r2SCAN meta-GGA gives gamma-Ni2SiO4 ((001) in-plane biaxial strain of +3%) an electron effective mass m* of 1.44 m0.

rVV10 gives monoclinic C4H9N (P21/c) (shear strain of +6.75% between the [100] and [010] directions) (remark: doubtful: the cell may not be fully relaxed) an electron effective mass m* of 1.32 m0.

r2SCAN meta-GGA gives LiTaIrAl (F-43m) an electron effective mass m* of 0.33 m0.

rVV10 predicts that triclinic C9H7N3 (P-1) has an electron effective mass m* of 1.65 m0.

mBEEF gives ScZrTaO6 (P42nm) an electron effective mass m* of 1.63 m0.

DFT (PBEsol) gives tetragonal K2TeO2F4 (I4/m) an electron effective mass m* of 0.90 m0.

DFT (PBEsol) gives trigonal Al6AsN5 (P31m) an electron effective mass m* of 0.26 m0.

DFT-LDA gives trigonal Sn3Br4I2 (P-3m1) (+2% biaxial strain parallel to (0001), zero out-of-plane strain) an electron effective mass m* of 0.55 m0.